Simulation summary

Compound  Symmetry  Case  Functional  Result
ordered Ga0.5Al0.5N(010) surface  #26  11.0 Å slab  GGA-PBE  IP 5.75 eV
Li2NbO6Sb(11-20) surface  #148  10.4 Å slab  HSE06@PBE  conduction band minimum below the vacuum level 4.55 eV